CH3CH(CH2)CH3 adsorbed on Al-terminated RuAl(100)
functional: rev-vdW-DF2
remark: this method missed its lab check
energy of formation from CH₄(g) and H₂(g): 1.83 eV

reaction MnH(g) → Mn(g) + H(g)
functional: CCSD(T)//ωB97X-D3(BJ)
remark: not checked against measurements; a ground state's spin is unsure
D_0: 1.56 eV

the reaction ScCp2Cl* + AlI3* → ScCp2* + AlClI3* on Al/Sc-terminated Al3Sc(111)
functional: harmonic transition-state theory on rev-vdW-DF2
remark: this method missed its lab check on barriers; further bonds break past the saddle
log10 of the forward rate coefficient in s⁻¹ per surface site at 200 °C, for unit coverages of the reactants: 4.5
log10 of the forward rate coefficient in s⁻¹ per surface site at 300 °C, for unit coverages of the reactants: 5.9
log10 of the forward rate coefficient in s⁻¹ per surface site at 400 °C, for unit coverages of the reactants: 6.9
lg(k_rev/s⁻¹) at 300 °C, site-normalised, unit coverages: 12.9

CoSi in P213, randomly placed Si vacancies, 3.1 per 100 lattice sites, or 6% of the Si sites, begun with parallel moments
functional: PBEsol
density ρ: 6.79 g/cm^3
volume change relative to the perfect crystal with the same number of lattice sites (uncertainty at least 0.5 percentage points): -1.1 %